Computed values

diffusion of the interstitial F along the Σ5 (310)[001] symmetric tilt grain boundary in L12 Al3Sc by GGA-PBEsol (remark: not checked against measurements) -> defect segregation energy, E_seg, from the Al3Sc bulk to the boundary (negative for attraction) -1.28 eV
diffusion of the pair of substitutional Ti and a vacancy on Al sites along the coincidence interface of Al3Sc(111) with Ti-terminated TiN(111), commensurate 1:4 interface supercell, rotated 0°, TiN strained -3.4%/-3.4% by GGA-PBEsol (remark: the same calculation in r2SCAN missed its lab check; an idealized interface; not relaxed in its magnetic state) -> defect segregation energy, E_seg, from the Al3Sc bulk to the boundary (negative for attraction) 0.22 eV